Simulation summary

r2SCAN molecular dynamics predicts that the recoil ejection of Si(OH)2 from the surface of α-quartz SiO2(0001) with 9.7 geminal silanols per nm² (single trajectory, recoil energy 17.04 eV, whole Si(OH)$_{2}$ group kicked along the outward surface normal, 2 Si–O bonds to the surface, group's Si atom 1.00 Å below the topmost atom, 1.44 nm² cell, 0 K) (remark: may be off, as the trajectory didn't conserve energy well) has a Δz of Si(OH)$_{2}$ at 7.45 fs of 0.530 Å, a Δz of Si(OH)$_{2}$ at 16.48 fs of 1.07 Å, a Δz of Si(OH)$_{2}$ at 26.6 fs of 1.54 Å, a Δz of Si(OH)$_{2}$ at 42.45 fs of 2.01 Å, a Δz of Si(OH)$_{2}$ at 72.28 fs of 2.51 Å and a Δz of Si(OH)$_{2}$ at 119.58 fs of 3.01 Å.